1. C1 Hf2 In1 in R3m, No. 160: r2SCAN volume per atom 17.6 Å^3/atom
2. Ba1 Rh2 Zn1 in R-3m, No. 166: r2SCAN volume per atom 23.5 Å^3/atom
3. KNaPaBr6 in P-31c: r2SCAN+rVV10 volume per atom 35.9 Å^3/atom
4. CsLaSnI6 in P312: r2SCAN+rVV10 volume per atom 50.9 Å^3/atom
5. Al1 Ca1 Sr1 Zn1 in F-43m, No. 216: r2SCAN volume per atom 27.8 Å^3/atom
6. La4As3S in P2/c: r2SCAN+rVV10 volume per atom 28.4 Å^3/atom
7. Sc6PdGe2 in P-62m: r2SCAN volume per atom 20.8 Å^3/atom
8. Mo2 N6 Y3 in I4/mmm, No. 139: r2SCAN volume per atom 13.1 Å^3/atom